{"formula": "CaAg4P2", "sg": "Cmmm", "case": "-1.6% biaxial strain in the (001) plane", "xc": "DFT (r2SCAN)", "electronic DOS in a window of about ±0.2 eV centered on the Fermi energy [states/eV per atom]": 0.229, "strain energy [meV atom⁻¹]": 3.909, "mean in-plane normal stress in the tension-positive convention [GPa]": -2.262}
{"formula": "ZrVW2", "sg": "P4/mmm", "xc": "LAK", "electronic DOS in a window of about ±0.2 eV centered on the Fermi energy [states/eV per atom]": 1.183, "Fermi-surface average of v_F [10⁵ m/s]": 4.197}
{"formula": "YZrCu2Ga2", "sg": "P-6m2", "xc": "SOGGA11", "electronic DOS in a window of about ±0.2 eV centered on the Fermi energy [states/eV per atom]": 0.769}
{"formula": "GaIn3As4", "sg": "P-3m1", "case": "+4.5% shear strain between [1-100] and [0001]", "xc": "hybrid DFT (HSE06)", "remark": "doubtful", "electronic DOS in a window of about ±0.2 eV centered on the Fermi energy [states/eV per atom]": 0.324}
{"formula": "MoPt2Ni", "sg": "P4/mmm", "xc": "DFT (r2SCAN)", "electronic DOS in a window of about ±0.2 eV centered on the Fermi energy [states/eV per atom]": 1.014, "Fermi-surface average of v_F [10⁵ m/s]": 4.159}
{"formula": "ScPtPd2", "sg": "P4/mmm", "case": "at 10 GPa", "xc": "hybrid DFT (HSE06)", "electronic DOS in a window of about ±0.2 eV centered on the Fermi energy [states/eV per atom]": 0.398, "Fermi-surface average of v_F [10⁵ m/s]": 5.921}
{"formula": "TiZrAg", "sg": "I4mm", "xc": "hybrid DFT (HSE06)", "electronic DOS in a window of about ±0.2 eV centered on the Fermi energy [states/eV per atom]": 0.375, "Fermi-surface average of v_F [10⁵ m/s]": 4.815}
{"formula": "tetragonal YC2", "sg": "I4/mmm", "xc": "rSCAN", "electronic DOS in a window of about ±0.2 eV centered on the Fermi energy [states/eV per atom]": 0.245, "Fermi-surface average of v_F [10⁵ m/s]": 9.565}